Calculated properties

When La4Y2Sn3N2 [Imm2] is calculated with HSE06 (remark: doubtful: it includes the strain energy of another functional's geometry), the mixing energy relative to La6Sn3N2 and Y6Sn3N2 in the I4/mmm structure is 36.06 meV/atom.
We ran HSE06+D3(BJ) on a substitutional palladium impurity at the silicon site (Pd_Si) in orthorhombic SiSe2 [Ibam, No. 72] (substitution level 1/16) (remark: doubtful: it includes the strain energy of another functional's geometry) and found that its substitution energy E_sub is 2.78 eV.
We ran r²SCAN on the (11-20) facet of Cd4SnS4Se [R3m, No. 160] (3.9 Å thick layer) and found that its surface formation energy is 0.26 J/m2.
We ran LDA on the (110) facet of CrTaC2 [P4/mmm, No. 123] (8.6 Å thick layer) (remark: doubtful) and found that its work function φ is 4.42 eV.
When the (11-20) facet of ordered In0.5Ga0.5P [R-3m, No. 166] (9.9 Å thick layer) is calculated with r²SCAN, the VBM depth below vacuum is 4.94 eV.
We ran r²SCAN on V6MoGe [Pm-3] and found that its cell volume per atom is 13.7 Å³ per atom.
When Pd8SnSb2 [C2/m, No. 12] is calculated with BEEF-vdW, the density of states within about 0.4 eV of the Fermi energy is 0.391 states/eV per atom.
When CaAuAl [Pnma, No. 62] is calculated with optB88-vdW, the density of states within about 0.4 eV of the Fermi energy is 0.446 states/eV per atom.
We ran r²SCAN on the neutral gold vacancy (V_Au) in AuCu5 [Cmmm, No. 65] (supercell size: 36 atoms) and found that its density of states within about 0.4 eV of the Fermi energy is 0.295 states/eV per atom.
When In3Ga3SeTe5 [Cm, No. 8] is calculated with r2SCAN+D3(BJ), the a is 18.13 Å, the length of lattice vector b is 4.141 Å and the lattice parameter c is 10.68 Å.
We ran r2SCAN+rVV10 on Mo2WPt6Cu3 [Cmmm, No. 65] and found that its formation energy from the elements is -0.30 eV atom⁻¹.
We ran HSE06 on Bi5Se8 [F-43m, No. 216] and found that its density of states within about 0.4 eV of the Fermi energy is 0.247 states/eV per atom.
We ran r2SCAN+rVV10 on HfCoGe2 [P4/nmm, No. 129] and found that its density of states within about 0.2 eV of the Fermi energy is 0.427 states/eV per atom.
When Sr2Cu2CoO2S2 [I4/mmm, No. 139] is calculated with LDA (remark: doubtful: it includes the strain energy of another functional's geometry), the formation energy from the elements is -1.63 eV atom⁻¹.
We ran r²SCAN on a substitutional gold impurity at the zinc site (Au_Zn) in AgCuZnSnTe4 [I-4, No. 82] (substitution level 1/5) and found that its a is 6.246 Å, its lattice parameter c is 12.46 Å, its mean dopant-site bond length (CN = 4) is 2.730 Å and its relative change in mean atomic volume is -0.080 %.
We ran HSE06 on the (100) facet of La2PtGa [P2_1/m, No. 11] (5.7 Å thick layer) and found that its calculated energy band gap is 0.00 eV.